Calculated properties

GGA-PBEsol predicts that In7GaNSb7 [Cm] has a formation energy of 0.02 eV per atom. GGA-PBEsol predicts that Co2IrAl [Immm] has a density ρ of 11.58 g/cm3, an average distance from each atom to its closest neighbor of 2.468 Å, a lattice parameter a of 2.833 Å, a unit-cell edge length b of 4.097 Å, a unit cell dimension c of 8.329 Å and an average nearest-neighbor distance at the 12-coordinate Ir site of 2.640 Å. MACE-MPA-0 (machine-learned potential) gives Ta2O4Te [#12] (under 6 GPa) an atomic volume of 16.6 Å3/atom. GGA-PBEsol predicts that SrPb2Si2 [P-3m1] has a wavenumber of the lowest-lying optical phonon at the Brillouin zone centre (negative if imaginary) of 67.81 1/cm.